1. amorphous InGaZnO4 with a low mass density of 5.24 g cm⁻³, In atom (neighbours O at 2.08, 2.11, 2.14, 2.20 and 2.32 Å; nearest metal Zn at 2.76 Å; 3.59 Å from the defect) at an O vacancy with one H 3.9 Å away (charge 0; as H on metal; the missing O was bonded to 1 In, 2 Ga and 1 Zn; the metals nearest to the vacant site are In at 2.0 Å, Zn at 2.3 Å, Zn at 2.4 Å, In at 2.6 Å and Zn at 3.5 Å): LAK on r²SCAN geometries (remark: a learned potential made the glass; it may ionize in a larger cell; this form is never the stable one in HSE06) atomic s spin population ρs in the PAW sphere 0.009 electrons, atomic p spin population (PAW sphere) 0.001 electrons, l = 2 spin population in the atom's PAW augmentation sphere 0.000 electrons
2. amorphous In-Ga-Zn-O (In:Ga:Zn = 1:4:1), H atom (neighbours Ga at 1.66 Å (which has 3 O), Ga at 1.84 Å (4 O); nearest O at 2.69 and 2.72 Å) at an O vacancy holding one H (charge 0; as H on metal; the missing O was bonded to 1 In and 2 Ga; nearest metals Ga at 1.7 Å, Ga at 2.1 Å, In at 3.0 Å, Ga at 3.2 Å and Ga at 3.3 Å): HSE06 on r²SCAN geometries (remark: a learned potential made the glass; it may ionize in a larger cell; this form is never the stable one in HSE06) atomic s spin population ρs in the PAW sphere 0.002 electrons
3. amorphous In-Ga-Zn-O (In:Ga:Zn = 5:1:6), In atom (neighbours O at 2.04, 2.08, 2.14, 2.20 and 2.27 Å; nearest metal Zn at 3.19 Å; 5.29 Å from the defect) at an O vacancy (charge +1; the missing O was bonded to 2 In and 2 Zn; nearest metals Zn at 2.1 Å, In at 2.1 Å, Zn at 2.2 Å, In at 2.3 Å and Ga at 3.7 Å): r2SCAN (remark: a learned potential made the glass; the structure isn't a minimum in HSE06; it may ionize in a larger cell; this form is never the stable one in HSE06) atomic s spin population ρs in the PAW sphere 0.003 electrons, atomic p spin population (PAW sphere) 0.001 electrons, l = 2 spin population in the atom's PAW augmentation sphere 0.000 electrons
4. a-In-Ga-O (cation ratio In:Ga = 1:2), Ga atom (neighbours O at 1.87, 1.94, 1.99, 2.02 and 2.07 Å; nearest metal Ga at 2.86 Å; 1.95 Å from the defect) at an O vacancy with one H 2.5 Å away (charge 0; as H on metal; the missing O was bonded to 1 In and 3 Ga; the metals nearest to the vacant site are Ga at 1.8 Å, Ga at 2.0 Å, Ga at 2.3 Å, In at 2.6 Å and Ga at 3.2 Å): HSE06 on r²SCAN geometries (remark: a learned potential made the glass; this form is never the stable one in HSE06) atomic s spin population ρs in the PAW sphere 0.011 electrons, atomic p spin population (PAW sphere) 0.017 electrons, l = 2 spin population in the atom's PAW augmentation sphere 0.009 electrons
5. a-Ga-Zn-O (cation ratio Ga:Zn = 1:2), Ga atom (neighbours O at 1.82, 1.85 and 1.89 Å; H at 1.60 Å; nearest metal Zn at 3.01 Å; 1.6 Å from the defect) at an O vacancy holding one H (charge 0; as H on metal; the missing O was bonded to 3 Ga; nearest metals Ga at 1.7 Å, Ga at 1.9 Å, Ga at 2.3 Å, Zn at 3.4 Å and Zn at 3.7 Å): LAK on r²SCAN geometries (remark: a learned potential made the glass; it may ionize in a larger cell; this form is never the stable one in HSE06) atomic s spin population ρs in the PAW sphere 0.003 electrons, atomic p spin population (PAW sphere) 0.012 electrons, l = 2 spin population in the atom's PAW augmentation sphere 0.004 electrons
6. a-Ga-Zn-O (cation ratio Ga:Zn = 1:1), Zn atom (neighbours O at 1.92, 1.98, 1.99 and 1.99 Å; nearest metal Zn at 2.97 Å; 4.12 Å from the defect) at an O vacancy holding one H (charge 0; as H on metal; the missing O was bonded to 2 Ga and 1 Zn; nearest metals Ga at 1.9 Å, Ga at 2.0 Å, Zn at 3.4 Å, Ga at 3.7 Å and Ga at 3.7 Å): HSE06 on r²SCAN geometries (remark: a learned potential made the glass; this form is never the stable one in HSE06) atomic s spin population ρs in the PAW sphere 0.002 electrons, atomic p spin population (PAW sphere) 0.001 electrons, l = 2 spin population in the atom's PAW augmentation sphere 0.000 electrons
7. a-In-Ga-O (cation ratio In:Ga = 1:1), In atom (neighbours O at 2.13, 2.17, 2.25 and 2.34 Å; nearest metal Ga at 3.32 Å; 3.38 Å from the defect) with the most spin in its sphere at an O vacancy holding one H (charge 0; as H on metal; the missing O was bonded to 1 In and 2 Ga; nearest metals In at 2.1 Å, Ga at 2.1 Å, Ga at 2.2 Å, Ga at 3.1 Å and In at 3.4 Å): r2SCAN (remark: a learned potential made the glass; this form is never the stable one in HSE06) atomic s spin population ρs in the PAW sphere 0.189 electrons, atomic p spin population (PAW sphere) 0.086 electrons, l = 2 spin population in the atom's PAW augmentation sphere 0.000 electrons
8. a-In-Zn-O (cation ratio In:Zn = 1:3), In atom (neighbours O at 2.10, 2.19, 2.20, 2.21 and 2.37 Å; nearest metal Zn at 3.02 Å; 2.1 Å from the defect) at an O vacancy holding one H (charge 0; as H on metal; the missing O was bonded to 1 In and 3 Zn; nearest metals Zn at 1.6 Å, In at 2.1 Å, Zn at 2.1 Å, Zn at 2.1 Å and Zn at 3.1 Å): r2SCAN (remark: a learned potential made the glass; it may ionize in a larger cell; this form is never the stable one in HSE06) atomic s spin population ρs in the PAW sphere 0.029 electrons, atomic p spin population (PAW sphere) 0.021 electrons, l = 2 spin population in the atom's PAW augmentation sphere 0.005 electrons